Calculated properties

MnTe4 (space group P4/mcc) | WC (remark: not the ground state) | density of states within about 0.4 eV of the Fermi energy 0.622 states/eV per atom | DOS spin polarization near EF 40.72 % | max. atomic spin moment ms 2.986 μ_B
BaNbRhO6 (space group P312), (11-20) slab, thickness t = 5.3 Å | GGA-PBEsol | specific surface energy 0.62 J m⁻²
Zr3Ti3GeSi2 (space group P31m), neutral vacant Zr site (VZr), 27-atom supercell, referenced to the pure elements | r²SCAN | energy of formation 4.64 eV
Zr4AuAs (space group P4/mcc), Sc substituting for Zr, 1 in 16 | r2SCAN+D3(BJ) | substitution energy E_sub 0.03 eV
CsRbPdH2 (space group Cmcm) | HSE | computed bandgap 1.88 eV
Sb6Se2Te7 (space group Cm) | r2SCAN+D3(BJ) | computed bandgap 0.27 eV
Ti2Ru6C (space group Fm-3m) | MACE-MPA-0 (machine-learned potential) | average volume per atom 13.5 Å³ per atom
UFeSi (space group Pnma), neutral vacant Fe site (VFe), periodic cell with 24 atoms | r²SCAN (remark: doubtful) | density of states within about 0.4 eV of the Fermi energy 0.907 states/eV per atom | DOS spin polarization near EF 29.61 % | cell spin magnetic moment 10.93 μ_B | max. atomic spin moment ms 2.023 μ_B
Ca2Ir2GaSi (space group P4mm), Y substituting for Ca (YCa) (8-fold site), 1-in-8 replacement | SevenNet-l3i5 (machine-learned potential) | substitution energy E_sub -0.37 eV
Ge6SSeTe4 (space group P1), neutral vacant Ge site (VGe) (next to 1 S and 5 Te), 24-atom supercell, referenced to the pure elements | r²SCAN | energy of formation 0.42 eV
MnGaGe (space group P4/nmm), In substituting for Ge (InGe), 1-in-8 replacement | HSE (remark: doubtful) | cell spin magnetic moment 29.59 μ_B
Mg2CoZn3 (space group R-3m), neutral Mg-on-Zn antisite (MgZn), periodic cell with 24 atoms | r²SCAN | density of states within about 0.4 eV of the Fermi energy 0.445 states/eV per atom
La8Pt5AuPb2 (space group Fmm2) | r²SCAN | density of states within about 0.4 eV of the Fermi energy 0.668 states/eV per atom | mixing enthalpy with respect to Pmm2 La4Au3Pb and Pmm2 La4Pt3Pb 5.274 meV per atom
MgLa2 (space group I4/mmm) | r2SCAN-L | density of states within about 0.4 eV of the Fermi energy 1.270 states/eV per atom
Ca3Ni2Ga3 (space group P21/m), Sc substituting for Ca (9-fold site), 1 in 12 | r²SCAN | cell length a 4.161 Å | b 14.70 Å | length of lattice vector c 5.709 Å | avg. dopant–NN distance (9 neighbors) 2.986 Å | volumetric strain based on volume per atom -1.667 %
MnPdAl2 (space group P4/mmm) | vdW-DF-C09 (remark: doubtful: it includes the strain energy of another functional's geometry) | enthalpy of formation -0.52 eV atom⁻¹